Calculated properties

compound & symmetry & method & result \\
\hline
Ag$_2$Al$_2$TeSe$_3$ & C2 & r²SCAN+rVV10 & barycentre of the filled part of the Te 5p band referenced to the valence band edge E$_v$ -2.28 eV; Se 4p electron count per atom (filled states) 4.7; barycentre of the filled part of the Se 4p band referenced to the valence band edge E$_v$ -2.96 eV \\
Pd2Sb & Cmc21 & r²SCAN & Pd 4d electron count per atom (filled states) 9.4; E$_F$-referenced center of mass of the occupied Pd 4d partial DOS -3.17 eV; Sb 5s electron count per atom (filled states) 1.6; E$_F$-referenced center of mass of the occupied Sb 5s partial DOS -10.17 eV; Sb 5p electron count per atom (filled states) 3.3; E$_F$-referenced center of mass of the occupied Sb 5p partial DOS -4.32 eV \\
dicalcium manganate (Ca$_2$MnO$_4$) & Cmce & r²SCAN+U & Mn quadrupolar coupling magnitude 1.88 MHz; highest pure quadrupole resonance frequency of manganese 0.564 MHz \\
double perovskite Ba$_2$TmRuO$_6$ & - & r²SCAN & Pugh's ratio B/G 1.69; compressional wave velocity 6.10 km/s; v$_t$ 3.51 km/s; mean sound velocity v$_m$ 3.89 km/s; Debye temperature (Θ$_D$) 478 K; glass limit of κ$_{lat}$ 1.2 W m⁻¹ K⁻¹ \\